First-principles data

Within HSEsol, the lead tin zinc sulfide PbSn2ZnS4 (Cm) (remark: without LO-TO splitting) is found to have a highest-frequency Γ mode without LO–TO splitting of 327 cm⁻¹. Ag2BInS4 (I-4) was studied in r2SCAN+D3(BJ), where its calculated band gap E_g equals 1.5 eV. BrO6PdRb (P312) was studied in r²SCAN, where its static dielectric constant equals 8. Within HSEsol, AgNaSiTe4Zn (I-4) is found to have a calculated band gap E_g of 2.1 eV. Pd5In (P4/mmm) was studied in HSE, where its density of states N(E) averaged over approximately E_F ± 0.2 eV equals 0.709 states/eV per atom. Within r2SCAN+D3(BJ), Cd2Be4S5Se (R3m) is found to have a heat of formation of -1.0 eV per atom. Within r²SCAN, the Ti-Fe-Ni-Al compound TiFeNiAl (F-43m) is found to have a unit cell dimension a of 5.838 Å, a calculated density of 6.322 g/cm3, a mean nearest-neighbour distance of 2.528 Å, a minimum first-shell distance around Al of 2.528 Å and a largest Al–ligand distance in the first coordination shell of 2.528 Å. the hafnium platinum oxide HfPtO4 (I41md) was studied in GGA-PBEsol (remark: without LO-TO splitting), where its highest-frequency Γ mode without LO–TO splitting equals 768 cm⁻¹. Within DFT-LDA, the niobium gallium germanide Nb10GaGe (C2/m) is found to have a density of states N(E) averaged over approximately E_F ± 0.4 eV of 0.880 states/eV per atom. Cs2GeF2Cl4 (I4/mmm) (+1% biaxial strain in the (001) plane) was studied in GGA-PBEsol, where its relative permittivity ε_r (electronic contribution, averaged over directions) equals 2.593, its directionally averaged long-wavelength refractive index equals 1.610 and its birefringence (n_e − n_o) equals -0.064. Fr4Na4SeTe3 (I4mm) (+2% [110] uniaxial strain) was studied in PET-MAD-S 1.6 (machine-learned potential), where its strain-induced change in total energy equals 0.832 meV atom⁻¹ and its axial stress under uniaxial loading (tensile positive) equals 0.354 GPa. Rb2Li2ThO4 (C2/m) was studied in GGA-PBEsol, where its atomic volume equals 16 Å^3/atom. Na4SSe (P4/mmm) was studied in PET-OMAD-S (machine-learned potential), where its bulk modulus B equals 25 GPa. Na2BrCl (P4/nmm) (4 + 4 superlattice) was studied in GGA-PBEsol, where its atomic volume equals 24 Å^3/atom. Within GGA-PBEsol, the cesium silver gold iodide Cs6Ag3AuI2 (I4mm) is found to have an average electron effective mass of 0.31 m_e. Within r²SCAN, the Y-Au-Sn compound YAuSn (P63mc) is found to have a lowest zone-center optical phonon frequency (negative if imaginary) of 63.09 cm⁻¹.